First-principles data

crystal; symmetry; system; method; remark; result
a-InGaZnO₄; -; reaction Ga-O + CH3OH → Ga-OCH3 + H-O of one molecule with one Ga-O bond, single reaction site picked for a low TS: breaking bond 1.84 Å, first shell of attacked Ga 4 O, first shell of leaving O 3 Ga, angles to the bond at leaving atom 114° and 152°; r2SCAN+rVV10; "barely checked against measurements; a learned potential made the glass; other bonds change too; probably about 0.2 eV too low, to judge by coupled cluster on molecules; the search is unsure in glasses with a metal; includes the molecule's move from another atom, where it may react more easily; the attacked bond doesn't fully break; a higher saddle may lie on the way"; Ea (from the molecule's lowest state next to the bond) 0.47 eV
hydroxylated (001) surface of anatase TiO₂, bearing 4.7 terminal OH groups per square nanometre; -; reaction OH* + MeSO3H → O3SMe* + H2O (surface group's replacement), slab model with a 1.28 nm² lateral cell; r2SCAN+rVV10; -; new Ti-O bond length in the product 2.02 Å
SiH₃Cl(ads) on TiSi₂(111) (C54 phase, Si-terminated, precovered with N(CH₃)₂ at 3.7 × 10¹⁴ cm⁻²); -; slab area 1.36 × 10⁻¹⁴ cm² per cell; optB88-vdW//rev-vdW-DF2; "the same calculation in rev-vdW-DF2 missed its lab check on clean surfaces; an adsorbed state may be short-lived; it may split as it lands; a pose with a barely broken bond is lower"; shift in adsorption energy vs. the clean surface (positive if weaker) -0.05 eV
the reaction H2O* + F* → HF* + OH* on Al/Cu-terminated η2-CuAl(001) (axes b < c < a); -; -; RPBE//rev-vdW-DF2; not checked against measurements; reaction energy for separately adsorbed reactants and products 0.91 eV
B1 tantalum(IV) carbide; -; Ta-vacancy-assisted migration of Ta-site Ni, path: the lowest for long-range travel; r2SCAN; "a rival form or path lies close; not checked against measurements"; "lowest principal value of the elastic dipole difference, saddle point minus orientation-averaged ground state (positive = expansive) 2.3 eV; middle principal value of the elastic dipole difference between the transition state and the orientational average of the ground state, positive for expansion 12.2 eV; largest eigenvalue of ΔPij = Pij(saddle) − ⟨Pij(ground state)⟩ averaged over orientations (positive for lattice expansion) 25.9 eV"
amorphous In-Ga oxide (In:Ga = 1:5); -; "Ga atom (bonded to 4 O; 3.65 Å from the defect) at an O vacancy (charge 0; the missing O was bonded to 1 In and 2 Ga; nearest metals Ga at 1.5 Å, Ga at 1.7 Å, In at 2.2 Å, Ga at 3.5 Å and Ga at 3.6 Å)"; LAK on r2SCAN geometries; "such values missed their lab check; a learned potential made the glass"; C_Q (e²qQ/h) of ⁷¹Ga -9.0 MHz
reactant complex of the gas-phase ligand exchange In(CH3)3 + Si(CH3)3(N(CH3)2) → In(N(CH3)2)(CH3)2 + Si(CH3)4; -; spin singlet; PW6B95-D3(BJ)//ωB97X-D3(BJ); not checked against measurements; enthalpy minus the summed enthalpies of the isolated reactants, all at 298 K -64.1 kJ/mol
2H-aluminium nitride; -; Cr substituting for Al, charge -1, spin 2, about C3v symmetry, nucleus: N with 3 Al at 1.86 Å and 1 Cr at 2.03 Å, 2.03 Å from the atom with the most spin; r2SCAN on HSE06 geometries; in a test radical the isotropic part was over 25% off the all-electron value; "isotropic hyperfine parameter A_iso of ¹⁴N -1.45 MHz; nitrogen-14 anisotropic hyperfine parameter (A∥ − a)/2 -0.54 MHz"
polar orthorhombic Hf₀.₂₅Zr₀.₇₅O₂ (space group 29) with a cation-site Si fraction of 3.12%; -; zero stress, single Zr₂₄Hf₇SiO₆₄ SQS, homogeneous polarization switching via Pbcm, O ions crossing the cation planes; r2SCAN; not checked against measurements; "barrier height for polarization switching 161.6 meV per formula unit; end-point energy difference of the switching path (final minus initial) at fixed dopant arrangement -0.6 meV per formula unit; spontaneous polarization Ps (half the switched charge along c) 74.5 μC/cm2"
amorphous indium-zinc oxide (1:2 In:Zn); -; "O atom (bonded to 4 Zn; 3.82 Å from the defect) at an O vacancy with one H 2.5 Å away (charge -1; as H on metal; the missing O was bonded to 1 In and 3 Zn; the metals nearest to the vacant site are In at 1.6 Å, Zn at 1.8 Å, Zn at 1.8 Å, Zn at 2.1 Å and In at 3.4 Å)"; r2SCAN; "not checked against measurements; a learned potential made the glass; it may ionize in a larger cell; metals trap two of the electrons, and in HSE06 such forms are almost never as stable as charge +1; without the cell's charged background, about 0.2 eV higher per unit of positive charge; with the core hole its sign may differ"; "initial-state oxygen 1s core-electron binding energy minus its mean value in the film without defects 0.30 eV; ΔEB(O 1s, initial state) with respect to the same site in the defect-free cell -0.10 eV"
gaseous AlH2(NEtMe2); -; name: (ethyldimethylamine)dihydridoaluminium; G0W0@ωB97X-D3(BJ)//ωB97X-D3(BJ); not checked against measurements; "binding energy of occupied level 19, counted from the highest, with levels of like energy grouped 22.2 eV; binding energy of occupied level 20, counted from the highest, with levels of like energy grouped 23.9 eV; binding energy of occupied level 21, counted from the highest, with levels of like energy grouped 25.0 eV; binding energy of occupied level 22, counted from the highest, with levels of like energy grouped 29.8 eV"
reaction 2 Ni(CH2CHCH2)Cp(g) + 7 Al(C2H5)3(g) → Ni2Al3(s) + 2 Al(CH2CHCH2)(C2H5)2(g) + 2 AlCp(g) + 17 C2H4(g) + 17/2 H2(g); -; -; ωB97M-V with measured sublimation enthalpies and rev-vdW-DF2's formation energy of the solid; this method missed its lab check; change in enthalpy on reaction, ΔH, at 298 K 9.97 eV
transition state of the gas-phase reaction CoCp2 + SiF(OSiH3)3 → CoCpF + Si(OSiH3)3(cyclo[CHCHCHCHCH]); -; "doublet path; second reactant: a molecular model of a fluoride; surface modeled: silica"; ωB97X-D3(BJ); spin-contaminated; "Si···C separation in the nascent bond 2.29 Å; MBO of the forming Si–C bond 0.50"
bare Mo(110); -; "band of the antisymmetric C-H stretch of CH3 bonded to C (the highest in wavenumber of 3 such; one mode per cell) at the reacting site after the step ZnEt2 → ZnEt* + Et*, 1.1 nm² cell"; r2SCAN+rVV10; "such values missed their lab check in r2SCAN+rVV10; the product may have lower forms"; "ω_harm 3119 cm^-1; anharmonicity-corrected wavenumber (Morse model) 2988 cm^-1; harmonic wavenumber after deuteration (H → D) 2315 cm^-1"
beta-trisilicon tetranitride; -; Ir substituting for Si, charge -2, spin 1/2, about C1 symmetry, nucleus: Si with 4 N at 1.64 to 1.76 Å, 3.12 Å from the atom with the most spin; r2SCAN on HSE06 geometries; the ground state is unsure; spin density integrated over the atom's Voronoi cell 0.010 electrons
monoclinic hafnium(IV) oxide; P2₁/c, #14; complex of N substituting for O and Ta substituting for Hf, 3-coordinate O site, mean O–Hf bond length 2.08 Å, spin-only moments 1 μB (charge +3) and 0 μB (charge +2), charge +3 in a higher-lying local minimum; DD-r2SCAN; "one charge is never the lowest (negative U); the pair isn't bound at some charges; such barriers missed their lab check, and real ones can be far lower"; electron capture barrier from Marcus theory (initial charge state +3) 2.13 eV